Computed values

1. monoclinic hafnium oxide (space group No. 14), complex formed by H in an interstitial position and C at the O position, oxygen site having 3 hafnium neighbours, mean distance 2.08 Å, excess of spin-up over spin-down worth 0 μB at charge +3 and 1 μB at charge +2, charge +3 relaxed to a metastable form: HISS (remark: it has rearranged away from the named sites; one charge is never the lowest (negative U)) mass-weighted lattice relaxation ΔQ between the +3 and +2 charge states 5.65 amu^½ Å, largest shift in atomic position between the relaxed +3 and +2 charge states 0.77 Å
2. a shorted capacitor of polar (Pca21) Hf0.5Zr0.5O2 (001) between IrAl(110) electrodes, 8 cation planes thick, ordered alloy, CsCl-type IrAl strained to fit the film, abrupt single-domain model, polarization counted from cubic fluorite: r2SCAN+rVV10 (remark: the same calculation in HSE06 missed its lab check) electron barrier height for polarization directed away from the interface 2.24 eV, electron barrier height for polarization directed toward the interface 2.23 eV, depth of the valence-band maximum below the electrode Fermi level (P away from the interface) 2.39 eV, depth of the valence-band maximum below the electrode Fermi level (P toward the interface) 2.39 eV
3. A-type lanthanum oxide, complex formed by a vacant La site and N at the O position, charge +1, spin 1/2, on the O site with 4 La at a mean 2.39 Å, about C1 symmetry, nucleus: O with 1 N at 1.36 Å and 3 La at 2.59 to 2.67 Å, 1.36 Å from the atom with the most spin: PBEsol on HSE06 geometries isotropic ¹⁷O hyperfine constant A_iso -6.88 MHz, b(¹⁷O) in A∥ = a + 2b -28.0 MHz, electric quadrupole interaction constant eQV_zz/h of O-17 -10.6 MHz, site spin magnetisation (Voronoi-cell integration) 0.174 electrons
4. the reaction MoO(OH)Cl2* → MoOCl2* + OH* on Mo(111): harmonic transition-state theory on RPBE//rev-vdW-DF2 log10(k_f/s⁻¹) at 200 °C 10.3, log10(k_f/s⁻¹) at 300 °C 10.8, log10(k_f/s⁻¹) at 400 °C 11.3, log10(k_rev/s⁻¹) at 300 °C, per site at unit coverages 7.0
5. clean (110) surface of tungsten, reaction nPrCOOH → C4H7O2* + H* (by C-H scission; nPrCOOH = butanoic acid), simulation cell cross-section 1.13 nm²: optB88-vdW//r2SCAN+rVV10 (remark: r2SCAN+rVV10 missed its lab check on barriers; the adsorbed molecule has a nearly broken bond) energy barrier with respect to the adsorbed state 0.73 eV
6. rhodium silicide (RhSi) (space group No. 198), freestanding [100]-oriented nanowire, 1.15 nm in diameter,, longitudinal transport at 300 K, one 38-atom Rh19Si19 unit per period: r2SCAN meta-GGA (remark: not checked against measurements) G_ball (ΔE_F = -0.2 eV) 3.95 G₀, G_ball (ΔE_F = -0.1 eV) 3.71 G₀, G_ball (ΔE_F = +0.1 eV) 3.40 G₀, G_ball (ΔE_F = +0.2 eV) 3.63 G₀
7. dissociative electron ionisation of an isolated HOCO molecule into CO⁺, neutral OH and 2 outgoing electrons, parent molecule: hydroxyformyl radical: B2GP-PLYP-D3(BJ)//ωB97X-D3(BJ) (remark: not checked against measurements) thermodynamic threshold energy at 0 K 15.09 eV
8. Si(100)-(2×1):H,NH2 (one of each per dimer, NH2 at the same end of every dimer in a row), band of the bend of SiH bonded to three Si (mixed with the Si-N stretch of NH2 bonded to Si; 7 modes per cell) at the reacting site after the step N-H* + HfCl4 → N-HfCl3* + HCl, supercell cross-section 1.2 nm²: r2SCAN+rVV10 (remark: not checked against measurements; this method's intensities are noisy on Si and Ge, and weak ones by twofold or more; the product may have lower forms; less sure, as it couples to atoms that were held) out-of-plane IR intensity per cell 4.0 km/mol